Crystal	Symmetry	Theory	Bulk elastic modulus [GPa]
hexagonal Ga₇Ti₁₆C₈Cl	P6̄m2	PBEsol	147
orthorhombic SnPbO₃	Imma	r²SCAN	164
monoclinic CuCo₃Ge₄	Pm	r²SCAN	144
tetragonal Bi₄AlMn₄	I4/m	r²SCAN	43
hexagonal OsHf₆Te₂	P6̄2m	r²SCAN	135
cubic MgLi₂Ge	F4̄3m	r²SCAN	45
trigonal CdPrPSe	P3m1	r2SCAN+rVV10	64
tetragonal InHgP₂	P4̄m2	r2SCAN+rVV10	66